Mg2Hf2Rh3 (space group R-3m)
functional: DFT (r2SCAN)
partial DOS of Hf 5d states at EF per eV and Hf atom: 0.77
partial DOS of Rh 4d states at EF per eV and Rh atom: 0.26

CaMnCoAs2 (space group Cm)
functional: DFT (r2SCAN)
max. atomic-sphere spin moment ms: 3.63 Bohr magnetons

ErVF6 (space group Fm-3m)
functional: r²SCAN+U
total moment (4f moments not included): 2 μB per formula unit
μ₀M (excl. 4f moments): 0.17 T

NbRhTe5 (space group Cmcm)
functional: r²SCAN+rVV10
Drude plasma frequency: 3.02 eV
square root of the mean-square Fermi velocity: 4.95 ×10⁵ m/s
ρ0λ product: 28.1 ×10⁻¹⁶ Ω m²
plasma frequency along the direction where it is lowest: 1.92 eV
largest principal value of ωp: 4.07 eV
figure of merit ρλ along the optimal transport axis: 17.1 ×10⁻¹⁶ Ω m²

SrPbZn2F8 (space group I-4)
functional: DFT (r2SCAN)
average net Bader charge per Sr atom: 1.74 e
average net Bader charge per Pb atom: 1.65 e
average net Bader charge per Zn atom: 1.49 e
average net Bader charge per F atom: -0.79 e

Ni2Pd9Pt (space group P4/mmm)
functional: DFT (r2SCAN)
formation energy from the elements: 0.00 eV per atom

SrCaNi3 (space group P3m1)
functional: r²SCAN+rVV10
average net Bader charge per Sr atom: 1.00 e
average net Bader charge per Ca atom: 0.75 e
average net Bader charge per Ni atom: -0.58 e

MnMoF6 (space group R-3)
functional: r²SCAN+U
formation energy from the elements: -2.83 eV per atom